First-principles data

compound & case & theory & remark & result \\
\hline
O segregant at the N-terminated Mo(110)/WC-type TaN(0001) coincidence interface & most energetically favourable site, 1 impurity atom per 1.05 nm², cell matching 15:14, misorientation 0.4°, strain on TaN 1.4%/-0.7% & DFT (r2SCAN) & an idealized interface, with no sites tried inside the TaN & closest O-Mo separation at the solute atom 2.01 Å; closest O-N separation at the solute atom 2.75 Å; O solute charge from Bader analysis -1.23 e; Voronoi atomic volume of segregated O 10.2 Å^3 \\
O at the Σ9 (114)[1-10] symmetric tilt grain boundary in bcc Mo & most stable site, one solute atom per 0.84 nm² & DFT (r2SCAN) & - & closest O-Mo separation at the solute atom 2.06 Å; O solute charge from Bader analysis -1.24 e; Voronoi atomic volume of segregated O 11.8 Å^3 \\